Compound	Symmetry	System	Theory	Remark	Result	lab value
cotunnite HfO2	Pnma, orthorhombic	(010) face, 8.2 Å thick	PBEsol	-	E_vac − E_CBM 3.29 eV	HfO2 (phase not stated): electron affinity 2.5 eV
NbTi2Ge6	C222, orthorhombic	(001) face, 13.5 Å thick	HSEsol	-	mean density of states in a window of roughly ±0.2 eV centred on E_F 0.483 states/eV per atom	-
ZnCdMg2Se4	Cm, monoclinic	(010) face, 10.4 Å thick	PBEsol	-	IP 6.00 eV	-
palladinite (PdO)	-	neutral oxygen vacancy, 32-atom cell, O-rich growth conditions	r2SCAN	-	defect formation enthalpy ΔH_f 2.60 eV	-
VLuO4	C2/c, monoclinic	bismuth-for-vanadium substitution, substitution level 1/4	SCAN	doubtful: it includes the strain energy of another functional's geometry	ΔE_sub 7.25 eV	-
PtNiMg4S8	C2/m, monoclinic	-	PBEsol	-	E_f -0.83 eV per atom	-
Ni2Ge3O8	C2/m, monoclinic	(110) face, 4.9 Å thick	HSE06	-	surface energy γ 1.26 J/m²	-
changchengite (BiIrS)	-	-	M06-HF	-	calculated bandgap 5.70 eV	-
Ga7AlSe7S	P3m1	neutral Ga-on-Se antisite (site 6 of 7), 48-atom cell	PBEsol+D3(BJ)	doubtful	M_tot per cell 0.104 μB; maximum spin magnetic moment on a single atom 0.012 μB	-
VScO3	R-3, rhombohedral	(11-20) face, 10.3 Å thick	AM05	-	mean density of states in a window of roughly ±0.2 eV centred on E_F 0.486 states/eV per atom; spin polarisation near the Fermi level 99.62 %; maximum spin magnetic moment on a single atom 2.009 μB	-
WMoS4	-	neutral S-on-W antisite in a sheet, 24-atom cell, from the pure elements	r2SCAN	-	defect formation enthalpy ΔH_f 6.32 eV	-
ZnAcPO	P4/nmm, tetragonal	(100) face, 14.3 Å thick	r²SCAN+D3(BJ)	-	IP 3.84 eV	-